[r2SCAN + SOC] Ti2PdPtSn2 (Pm): spin-orbit-induced spin splitting in the valence band = 0.00 meV, spin-orbit-induced spin splitting in the conduction band = 8 meV, spin-splitting coefficient α_CB = 0.18 eV Å